crystal  symmetry  theory  result  experiment
beta-PbF2  -  r2SCAN+rVV10  energy of formation -2.58 eV per atom  formation enthalpy -676.13 kJ/mol (beta)
Au3NbTe4  P-43m  PBEsol's harmonic phonons  zero-point shift of the gap at a fixed lattice -31 meV; shift of the gap at 300 K at a fixed lattice -105 meV  -